Simulation summary

Calculations on schafarzikite-type MnSb2O4 with r2SCAN yield an effective mass of electrons of 1.71 m0.